Simulation summary

ordered Hf₀.₂₅Zr₀.₂₅Ti₀.₅O₂ (space group #3) by TPSS → calculated VBM–CBM gap 2.8 eV
KScRu₂O₆ (space group #123) by r²SCAN → calculated VBM–CBM gap 0.0 eV
ordered Ga₀.₅Al₀.₅As (space group #156) by GW (G0W0@PBE) → calculated VBM–CBM gap 1.5 eV
ordered Hf₀.₅Zr₀.₅NiSn (space group #160), +1% uniaxial strain along [0001] by GW (G0W0@PBE) → calculated VBM–CBM gap 0.8 eV